Calculated properties

monoclinic SrCa$_8$Mg$_4$ (space group C2/m) by LDA => average DOS within approximately ±0.4 eV of the Fermi level 1.049 states/eV per atom
LaB2C (space group R-3m), neutral B-on-C antisite, 48-atom cell by TM => average DOS within approximately ±0.4 eV of the Fermi level 0.303 states/eV per atom
hexagonal Ba$_2$Cu$_6$P$_3$ (space group P-62m), substitutional La impurity at the Ba site, substitution level 1/6 by r2SCAN+SOC => average DOS within approximately ±0.4 eV of the Fermi level 0.232 states/eV per atom
orthorhombic Hf$_2$Zr$_2$SiC$_2$ (space group Cmcm) by vdW-DF3-opt2 => average DOS within approximately ±0.4 eV of the Fermi level 0.465 states/eV per atom, E$_{mix}$ (ref. Zr$_4$SiC$_2$ and Hf$_4$SiC$_2$, both Cmcm) 18.89 meV atom⁻¹
K2NbSnO6 (space group Fm-3m) by r2SCAN+rVV10 => average DOS within approximately ±0.4 eV of the Fermi level 0.484 states/eV per atom
1T-TiS$_2$ by rVV10 => average DOS within approximately ±0.4 eV of the Fermi level 0.251 states/eV per atom
tetragonal BaAu$_2$InBi (space group I-4m2), substitutional Ga impurity at the In site, substitution level 1/5 by PBEsol => average DOS within approximately ±0.4 eV of the Fermi level 0.463 states/eV per atom
InBi (space group P4/nmm), Sn substituting for Bi, 1 in 16 by HSEsol => average DOS within approximately ±0.4 eV of the Fermi level 0.275 states/eV per atom